Calculated properties

HfZrW2Mo2 (space group Imm2) by revTPSS => average DOS within approximately ±0.2 eV of the Fermi level 0.481 states/eV per atom
MnPSe₃, sheet by DFT (PBEsol) => average DOS within approximately ±0.2 eV of the Fermi level 0.596 states/eV per atom, spin polarisation near the Fermi level -61.97 %, largest local spin magnetic moment μ_spin 1.803 μB
Co₂GeP (space group P6̄m2, No. 187) by DFT (PBE) => average DOS within approximately ±0.2 eV of the Fermi level 0.571 states/eV per atom, Fermi-surface average of vF 5.186 10⁵ m/s
CuIn (space group R3̄m, No. 166), 20 GPa by DFT-LDA => average DOS within approximately ±0.2 eV of the Fermi level 0.320 states/eV per atom, Fermi-surface average of vF 11.73 10⁵ m/s